Q: What does transition-state theory on r²SCAN+rVV10 give for one Xe atom in organosilicate glass (SiCOH) with CH2 as a quarter of its bridges (modelled as Si32C16O48H32) (at one cell's bottleneck, in a ring of 8 Si, 1 C and 7 O atoms, centred 1.81 Å from the nearest atom of the undisturbed glass, closest contact Xe to H 2.71 Å) (remark: not checked against measurements; the glass is a bond-switching model; uncertain by an order of magnitude or more; a real film may be far more permeable)?
A: The log10 of the permeability in mol/(m s Pa) (that cell's, dilute gas, 200 °C) is -27.1 and the log10 of the permeability in mol/(m s Pa) (that cell's, dilute gas, 400 °C) is -23.3.

Task: estimate the transition-state theory on r²SCAN+rVV10 result for one Ar atom in bond-switching model of amorphous SiO2 at normal density (bottleneck geometry for a single cell: centre to nearest atom of the empty glass 2.03 Å, ring composition 8 Si and 8 O, shortest guest–glass separation Ar···O 2.62 Å) (remark: this method missed its lab check on average over such films; the glass is a bond-switching model; uncertain by an order of magnitude or more; this model of silica is too open, and so too permeable).
Answer: log10 of the permeability in mol/(m s Pa) (that cell's, dilute gas, 25 °C) -34.8, log10 of the permeability in mol/(m s Pa) (that cell's, dilute gas, 200 °C) -27.1, log10 of the permeability in mol/(m s Pa) (that cell's, dilute gas, 400 °C) -23.2 and log10 of the permeability in mol/(m s Pa) (that cell's, dilute gas, 900 °C) -19.2

Q: What does transition-state theory on r²SCAN on r²SCAN+rVV10 geometries give for one He atom in amorphous HfAl2O5 (remark: not checked against measurements; a learned potential made the glass; uncertain by an order of magnitude or more; a real film may be far more permeable)?
A: The log10 of the permeability in mol/(m s Pa) (dilute gas, 25 °C, median over 5 cells) is -42.6, the log10 of the permeability in mol/(m s Pa) (dilute gas, 200 °C, median over 5 cells) is -31.8 and the log10 of the permeability in mol/(m s Pa) (dilute gas, 400 °C, median over 5 cells) is -26.4.

Task: estimate the transition-state theory on r²SCAN on r²SCAN+rVV10 geometries result for one HCl molecule in hydrogenated amorphous carbon (a-C:H) with 36% H (modelled as C96H54) (remark: not checked against measurements; the glass is a bond-switching model; may hold only below about 10^4 Pa; for the intact gas, which may also react with the glass; uncertain by an order of magnitude or more; a real film may be far more permeable; in some cells a lower path may be missing).
Answer: log10 of the permeability in mol/(m s Pa) (dilute gas, 25 °C, median over 5 cells) -58.9